Computed values

formula	case	theory	height of the F atom above its initial position at 7.74 fs [angstrom]	height of the F atom above its initial position at 17.82 fs [angstrom]	height of the F atom above its initial position at 31.9 fs [angstrom]	height of the F atom above its initial position at 47.17 fs [angstrom]	height of the F atom above its initial position at 70.05 fs [angstrom]
F-modified Ge(100) (12.5 F atoms/nm² added to the clean p(2×2) buckled-dimer surface)	recoil ejection of F from the surface, single trajectory, topmost F bonded to 1 surface Ge atom and given 5.395 eV of kinetic energy along the outward normal, 1.28 nm² supercell, T = 0 K	r2SCAN molecular dynamics	0.53	1.06	1.58	2.02	2.56